crystal	case	functional	remark	standard deviation of the whole ESR pattern from In, Ga and H hyperfine splittings [mT]	standard deviation of the whole ESR pattern from In, Ga and H hyperfine splittings (without the nucleus that adds most) [mT]	participation ratio of the spin (as a share of a cell of about 170 atoms)
amorphous InGaZnO4 with a low mass density of 4.75 g cm⁻³	O vacancy with one H 3.1 Å away (charge 0; as H on metal; the missing O was bonded to 1 In, 1 Ga and 1 Zn; the metals nearest to the vacant site are In at 1.7 Å, Zn at 2.2 Å, Zn at 3.2 Å, In at 3.4 Å and Ga at 3.4 Å)	HSE06 on r2SCAN geometries	not checked against measurements; a learned potential made the glass; this form is never the stable one in HSE06	597.3	12.0	0.021